Computed values

GeSi7 (P-43m), neutral Si vacancy (next to 1 Ge and 3 Si), 32-atom supercell, Ge-rich conditions
functional: PBEsol
defect formation energy: 3.5 eV

HfTi3O8 (hafnium titanium oxide) (C222), neutral Ti vacancy (site 1 of 2), 36-site supercell, all Δμ = 0 relative to the elemental phases
functional: WC
remark: doubtful: it includes the strain energy of another functional's geometry
defect formation energy: 15.6 eV

rock-salt ClLi (Fm-3m), neutral Cl vacancy, 54-atom supercell, Li-rich conditions
functional: PET-OMat-S (machine-learned potential)
defect formation energy: -0.2 eV

EuCo2Al9 (P6/mmm), neutral Co vacancy, 24-atom cell, from the pure elements
functional: PBE
defect formation energy: 2.3 eV